Simulation summary

α-cristobalite SiO2 (101) with a trimethylsiloxy grafting density of 2.4 nm⁻² and a surface OH density of 2.4 nm⁻², O atom (in C2HF3O2; bonded to C, and to Si of the surface) of reacted CF3COOH (turned into C3H4F3O2 (with CH3 from the slab, on Si)), areal coverage of 0.61 per square nanometer by PBEsol ΔSCF on r²SCAN+rVV10 geometries (remark: its lab check passed, but had no case like this; one of several forms of this termination; other products may be lower) → O 1s XPS binding energy referred to the vacuum level of the surface before adsorption and calibrated to a single measured peak 537.13 eV, O 1s CLS relative to the substrate component -0.10 eV